When a neutral Rh-on-Ge antisite (site 4 of 4) in Rh3IrGe4 (space group Pm) (32-atom cell) is calculated with r²SCAN, the average outward relaxation of the first-neighbor shell around the defect is 0.036 Å and the greatest distance moved by any host atom is 0.130 Å. When a neutral Ag vacancy (next to 11 Ag and 1 Rh) in RhAg8 (space group I4/mmm) (27-atom cell) is calculated with r²SCAN, the average outward relaxation of the first-neighbor shell around the defect is -0.026 Å and the greatest distance moved by any host atom is 0.058 Å. We ran r²SCAN on a neutral Y-site vacancy (V<sub>Y</sub>) (20-fold site) in Y<sub>3</sub>Ir<sub>7</sub>Ni<sub>2</sub> (space group C2/m, No. 12) (36-atom cell) and found that its average outward relaxation of the first-neighbor shell around the defect is -0.028 Å and its greatest distance moved by any host atom is 0.166 Å. When a neutral Al vacancy (next to 8 Al, 3 Ti and 1 W) in TiWAl6 (space group C2/m) (24-atom cell) is calculated with r²SCAN, the average outward relaxation of the first-neighbor shell around the defect is -0.039 Å and the greatest distance moved by any host atom is 0.152 Å. When a neutral Sc vacancy in ScCu2O4 (space group I41/a) (28-atom cell) is calculated with r²SCAN, the average outward relaxation of the first-neighbor shell around the defect is 0.204 Å and the greatest distance moved by any host atom is 0.267 Å. When neutral Zn on the Ca site (Zn<sub>Ca</sub>) in CaZnSbH (space group P3m1, No. 156) (36-atom cell) is calculated with r²SCAN, the average outward relaxation of the first-neighbor shell around the defect is 0.288 Å and the greatest distance moved by any host atom is 0.289 Å. We ran r²SCAN on a neutral Ru-site vacancy (V<sub>Ru</sub>) in RuCu<sub>2</sub>Al<sub>3</sub> (space group P4/mmm, No. 123) (24-atom cell) and found that its average outward relaxation of the first-neighbor shell around the defect is -0.043 Å and its greatest distance moved by any host atom is 0.054 Å. We ran r2SCAN+D3(BJ) on a neutral S vacancy (site 2 of 9) in Hf3Zr2S9Se (space group P3m1) (45-atom cell) and found that its average outward relaxation of the first-neighbor shell around the defect is 0.340 Å and its greatest distance moved by any host atom is 0.357 Å. We ran r²SCAN on a neutral Mo-site vacancy (V<sub>Mo</sub>) (next to 2 Mo and 6 Ta) in Ta<sub>3</sub>Mo<sub>5</sub> (space group P4/mmm, No. 123) (32-atom cell) and found that its average outward relaxation of the first-neighbor shell around the defect is -0.042 Å and its greatest distance moved by any host atom is 0.052 Å. When a neutral P-site vacancy (V<sub>P</sub>) (next to 6 Ti) in ZrTi<sub>3</sub>Sb<sub>2</sub>P<sub>2</sub> (space group P3m1, No. 156) (32-atom cell) is calculated with r²SCAN, the average outward relaxation of the first-neighbor shell around the defect is 0.049 Å and the greatest distance moved by any host atom is 0.055 Å. When neutral Hg on the Tl site (Hg<sub>Tl</sub>) in HgTl<sub>2</sub>F<sub>2</sub> (space group I4/mmm, No. 139) (25-atom cell) is calculated with r²SCAN, the average outward relaxation of the first-neighbor shell around the defect is -0.037 Å and the greatest distance moved by any host atom is 0.497 Å. When a neutral Ga-site vacancy (V<sub>Ga</sub>) (site 4 of 6) in In<sub>2</sub>Ga<sub>6</sub>AsSb<sub>7</sub> (space group Cm, No. 8) (48-atom cell) is calculated with r²SCAN, the average outward relaxation of the first-neighbor shell around the defect is -0.504 Å and the greatest distance moved by any host atom is 2.163 Å. When a neutral Mo-on-Se antisite (site 2 of 2) in W3MoS4Se2Te2 (space group P3m1) (36-atom cell) is calculated with r2SCAN+rVV10, the average outward relaxation of the first-neighbor shell around the defect is -0.150 Å and the greatest distance moved by any host atom is 0.150 Å. We ran r²SCAN on a neutral Cs vacancy (8-fold site) in Cs3OsO4 (space group I4/mmm) (32-atom cell) and found that its average outward relaxation of the first-neighbor shell around the defect is 0.176 Å and its greatest distance moved by any host atom is 0.233 Å. When a neutral Ta-site vacancy (V<sub>Ta</sub>) (site 2 of 3) in Ta<sub>6</sub>CN<sub>2</sub> (space group P-3m1, No. 164) (36-atom cell) is calculated with r²SCAN, the average outward relaxation of the first-neighbor shell around the defect is 0.035 Å and the greatest distance moved by any host atom is 0.073 Å. We ran r²SCAN on a neutral Se-site vacancy (V<sub>Se</sub>) (site 2 of 3) in La<sub>8</sub>P<sub>3</sub>Se<sub>5</sub> (space group R-3m, No. 166) (32-atom cell) and found that its average outward relaxation of the first-neighbor shell around the defect is -0.017 Å and its greatest distance moved by any host atom is 0.047 Å.